Q: What does ωB97M-V//ωB97X-D3(BJ) give for gaseous GeF4(PH3) (name: tetrafluoro(phosphine)germanium)?
A: The Ge 4s character of the added electron's orbital in the dissociated anion is 38 %, the F 2p character of the added electron's orbital in the dissociated anion is 35 %, the Ge 4p character of the added electron's orbital in the dissociated anion is 20 %, the fraction of the fragmented anion's excess-electron orbital lying outside the occupied free-atom shells is 5 % and the RMS orbital radius r_rms of the additional electron in the fragmented negative ion is 1.7 Å.